Compound  Space group  Theory  Remark  Bulk ballistic conductance per area at 300 K (along [001]) [×10¹⁵ S/m²]
NiSi2  Fm-3m  RPBE on rescaled r²SCAN geometries  not checked against measurements  0.569